Q: What does r²SCAN give for the fcc Ir Σ5(001) twist GB with Si solute (substitutional (Ir replaced), solute loading 1.35 atoms per nm²)?
A: The smallest distance between an silicon atom and any iridium atom is 2.36 Å, the net atomic charge of the Si solute from Bader analysis is 1.24 e and the dilation normal to the GB plane relative to the clean GB is -0.04 Å.